Simulation summary

Formula, Symmetry, Case, Method, Remark, Result
AlGaNb2O8, P-1, -, PBEsol, -, formation energy -2.69 eV/atom
InAl5Sb6, P3m1, "Pb substituting for In, 1 in 4", LDA, doubtful, total spin magnetic moment of the cell 0.491 μB; largest single-site spin moment (m_max) 0.146 μB
Si3As4, P-43m, "P substituting for As, 1 in 16", r²SCAN, -, unit-cell parameter a 5.311 Å; average distance from the dopant site to its 3 nearest neighbors 2.288 Å; change in average atomic volume -0.864 %
CoPS, Pca21, -, PBEsol, -, V/N 12.7 Å3/atom
Ta2IrAl3, P63/mmc, "(10-10)-oriented surface, d_slab = 8.9 Å", r2SCAN+D3(BJ)-ATM+SOC, -, electronic density of states near the Fermi level (within about 0.2 eV) 0.445 states/eV per atom
MoSi2-type OsAl2, -, "(001)-oriented surface, d_slab = 16.6 Å", WC, -, electron work function 3.27 eV
RbSnCl3, P21/m, "(100) surface, 10.9 Å film", HISS, -, E_vac − E_CBM 2.34 eV
Sc2Zn3Si, Fmmm, "neutral V(Sc) (next to 2 Sc, 2 Si and 10 Zn), periodic cell with 36 atoms", HISS, -, electronic density of states near the Fermi level (within about 0.4 eV) 0.394 states/eV per atom
NbIr3, Pm-3m, "(311) surface, 4.7 Å film", BLYP, -, electronic density of states near the Fermi level (within about 0.2 eV) 0.887 states/eV per atom
Pd3In7, Im-3m, "Pt substituting for Pd, 1 in 12", r2SCAN+rVV10, -, electronic density of states near the Fermi level (within about 0.4 eV) 0.212 states/eV per atom
BaCu2Sb2, P4/nmm, "(100)-oriented surface, d_slab = 9.3 Å", r²SCAN, -, ⟨dNN⟩ 2.766 Å; height difference between the highest and lowest nuclei in the film 7.334 Å; shortest interatomic contact 2.568 Å
Cd6S5Se, R3, "Ga(Cd) (site 1 of 4), 1-in-12 replacement", OFR2, doubtful: it includes the strain energy of another functional's geometry, substitution energy 0.99 eV
La3BiS2, P-3m1, "(11-20)-oriented surface, d_slab = 6.4 Å", r²SCAN, -, ⟨dNN⟩ 2.957 Å; height difference between the highest and lowest nuclei in the film 5.115 Å; shortest interatomic contact 2.842 Å
Mg5LaAg4, P4/mmm, "neutral V(Ag) (site 1 of 2), 40-atom supercell, referenced to the pure elements", SevenNet-l3i5 (machine-learned potential), doubtful: it relaxed to a cell whose proportions differ from the given one's by over 8%, E_form 0.81 eV
YPd3Au4, Immm, "(010) surface, 10.3 Å film", HSE06, doubtful: it includes the strain energy of another functional's geometry, surface energy σ 1.22 J/m2
In5Ga2Sn4, C2/m, -, LDA, -, electronic density of states near the Fermi level (within about 0.4 eV) 0.472 states/eV per atom
Rb4In2S5, P-1, -, DD-r2SCANH, -, computed largest energy gap near the Fermi level 4.350 eV; computed electronic gap between occupied and empty levels 4.350 eV
Sc2AsSb, R-3m, "(11-20) surface, 7.9 Å film", PET-OMat-S (machine-learned potential), -, surface energy σ 1.08 J/m2
Zr3Au2In, P4/mmm, "W(Zr) (next to 4 Au, 4 In and 4 Zr), 1-in-12 replacement", HSE03, -, electronic density of states near the Fermi level (within about 0.4 eV) 0.761 states/eV per atom
Ta2S, -, "substitutional vanadium impurity at the tantalum site (13-fold site) in a sheet, with 25% vanadium", r2SCAN+D3(BJ)-ATM, doubtful, electron work function 4.54 eV
MnCuIn2, P4/mmm, -, r²SCAN, -, C13 58.90 GPa; C33 80.39 GPa; C44 27.59 GPa; largest single-site spin moment (m_max) 3.879 μB; alloy formation enthalpy from the P4/mmm parent compounds MnIn and CuIn -21.91 meV atom⁻¹; Hill-averaged Poisson ratio 0.334
Sr2Ir, Fm-3m, "(110) surface, 10.1 Å film", v2-sregTM, -, electronic density of states near the Fermi level (within about 0.2 eV) 1.001 states/eV per atom
Mg2RuIn, P63/mmc, -, r²SCAN, -, computed energy gap 0.00 eV
MnCo4Ni8, C2/m, -, MEAM (force field), -, min. optical phonon freq. at Γ (imag. as negative) 92.55 cm⁻¹
ZrTaC, C2/m, "(110)-oriented surface, d_slab = 6.1 Å", r²SCAN, -, electronic density of states near the Fermi level (within about 0.2 eV) 0.865 states/eV per atom
Bi2SbAs5Te6, Pm, -, HSE06, -, formation energy -0.01 eV/atom
MnAl2, Cmcm, "Zn(Al) (next to 6 Al and 6 Mn), 1-in-24 replacement", r²SCAN, not the ground state, substitution energy 0.38 eV
MnRhAsO, P4/nmm, "neutral V(Rh), 32-atom supercell, referenced to the pure elements", r2SCAN+rVV10, doubtful: it includes the strain energy of another functional's geometry, E_form 2.34 eV
wurtz-stannite Li2CdGeO4, -, "Zn(Cd), 1-in-4 replacement", PBEsol, -, median optical transition energy 9.026 eV
Ag2PbMnCl6, R-3, -, r²SCAN, -, unit-cell parameter a 6.772 Å; lattice parameter c 19.66 Å
Ta8Nb2C5, P-1, "Mn substituting for Ta (site 1 of 4), 1 in 16", PBEsol, -, substitution energy 1.64 eV
MnAlSi, Pnma, "(010)-oriented surface, d_slab = 7.6 Å", PBEsol, -, surface energy σ 2.67 J/m2